DFT results

* Ti3Fe8Pt [P3m1, no. 156], neutral titanium antisite on the iron site (site 3 of 4), 36-atom cell: DFT-PBEsol electronic density of states near the Fermi level (within about 0.4 eV) 1.181 states/eV per atom, electron spin polarization in an energy window around EF -9.83 %, net spin magnetization integrated over the cell 22.51 μB, largest single-site spin moment (m_max) 1.471 μB
* O3-NaTiS2 [R-3m], neutral H interstitial, 28-atom cell: AM05 electronic density of states near the Fermi level (within about 0.4 eV) 0.532 states/eV per atom
* Fe3RuCo2Ni2 [Fmm2, no. 42]: HISS electronic density of states near the Fermi level (within about 0.4 eV) 0.235 states/eV per atom, electron spin polarization in an energy window around EF -22.85 %, largest single-site spin moment (m_max) 3.213 μB
* HfNbWC3 [P3m1, no. 156], scandium-for-hafnium substitution, 1 in 4: DFT-HSE06 electronic density of states near the Fermi level (within about 0.4 eV) 0.212 states/eV per atom
* hcp Al, substitutional germanium impurity, 2.08% Ge: optB88-vdW electronic density of states near the Fermi level (within about 0.4 eV) 0.439 states/eV per atom
* NbV3B4 [Cm, no. 8]: r2SCAN-L electronic density of states near the Fermi level (within about 0.4 eV) 0.331 states/eV per atom
* PdAu3In2 [C2/m, no. 12]: MS-B86bl electronic density of states near the Fermi level (within about 0.4 eV) 0.312 states/eV per atom
* TaV2SnS8 [P2/m, no. 10]: r2SCAN+D3(BJ) electronic density of states near the Fermi level (within about 0.4 eV) 0.364 states/eV per atom, electron spin polarization in an energy window around EF 81.54 %, largest single-site spin moment (m_max) 1.630 μB
* Co3Ag2Cu2 [R3m, no. 160], nickel-for-copper substitution (site 2 of 2), 25% Ni: DFT-PBEsol electronic density of states near the Fermi level (within about 0.4 eV) 0.821 states/eV per atom, electron spin polarization in an energy window around EF -59.89 %, net spin magnetization integrated over the cell 10.4 μB, largest single-site spin moment (m_max) 1.764 μB
* ThCr2Si2-type LaCo2P2, nickel-for-cobalt substitution, 10% Ni: DFT-PBEsol electronic density of states near the Fermi level (within about 0.4 eV) 0.774 states/eV per atom, net spin magnetization integrated over the cell 4.788 μB, largest single-site spin moment (m_max) 0.508 μB
* MoPd5 [Cmmm, no. 65], neutral palladium vacancy defect (site 2 of 3), 36-atom cell: r2SCAN-L electronic density of states near the Fermi level (within about 0.4 eV) 0.945 states/eV per atom
* Cr4ZnC2P [P-6m2], Cd substituting for Zn, 1 in 4: DFT-r2SCAN electronic density of states near the Fermi level (within about 0.4 eV) 0.647 states/eV per atom, electron spin polarization in an energy window around EF 45.35 %, net spin magnetization integrated over the cell 21.38 μB, largest single-site spin moment (m_max) 1.901 μB
* Pt6Ni5Al [C2/m, no. 12]: DFT-r2SCAN electronic density of states near the Fermi level (within about 0.4 eV) 0.875 states/eV per atom, electron spin polarization in an energy window around EF -57.49 %, largest single-site spin moment (m_max) 0.976 μB
* LaRh2P2 [P3221]: DFT-HSE06 electronic density of states near the Fermi level (within about 0.4 eV) 0.459 states/eV per atom
* Hf2ZrInC [P4/mmm, no. 123]: DFT-HSE06 electronic density of states near the Fermi level (within about 0.4 eV) 0.413 states/eV per atom
* BaCu4As2 [R-3m, no. 166], silicon-for-arsenic substitution, 1 in 8: r2SCAN+SOC electronic density of states near the Fermi level (within about 0.4 eV) 0.271 states/eV per atom